When an iron atom occupying a samarium lattice site in NaSmSe₂ (R-3m, no. 166) is calculated with DD-RSH-CAM (remark: 4f levels left out), the transition level above valence band (+1/0) is 0.01 eV, the transition level below conduction band (+1/0) is 2.99 eV, the transition level above valence band (0/-1) is 1.13 eV and the transition level below conduction band (0/-1) is 1.88 eV.
When F vacancy in BaGeOF4 (Pbcm) (site 8e at 0.32 0.58 0.52, in the growth that favours it most) is calculated with r²SCAN with HSE06 band edges (remark: further charges may be stable), the formation energy with Fermi level at valence band top (charge +1) is -2.49 eV, the formation energy with Fermi level at valence band top (charge 0) is 1.80 eV and the formation energy with Fermi level at valence band top (charge -1) is 5.75 eV.
We ran r²SCAN with HSE06 band edges on a nitrogen atom occupying an oxygen lattice site in CeSiO₄ (I4₁/amd, no. 141) and found that its zero phonon line (hole capture at charge -1) is 2.00 eV, its relaxation energy (hole capture at charge -1) is 0.84 eV, its mean phonon energy (hole capture at charge -1) is 56 meV, its lower bound on the Huang Rhys factor (hole capture at charge -1) is 15.0, its classical barrier to nonradiative capture (hole capture at charge -1) is 0.40 eV and its emission peak if radiative (hole capture at charge -1) is 1.16 eV.
When the Zr₁₀Si₇ (10-11) surface (P-31m, no. 162) (outermost layer Zr, subsurface Si) is calculated with DFT-r2SCAN, the surface energy is 1.91 J/m².
When the (101) surface of Ni2Pd5 (I4/mmm) (ending in half a plane of Pd over Pd and Ni) is calculated with DFT-r2SCAN, the outer atoms move out from slab middle (Pd) is -0.07 Å.
When the (011) surface of CaNi5Si2 (Immm) (ending in half a plane of Ca over Ni) is calculated with DFT-r2SCAN, the tensile surface stress averaged over directions is 1.5 N/m.
When Ag₃PdBr₈ (R-3m, no. 166) is calculated with r²SCAN+rVV10, the nearest neighbours (Pd–Br) is 2.52 Å and the nearest neighbours (Ag–Br) is 2.66 Å.
We ran DFT-r2SCAN on the Hf₂Pt₂InSb (101) surface (I-42d, no. 122) (outermost layer a half layer of Pt, subsurface HfSb) and found that its surface energy is 1.85 J/m².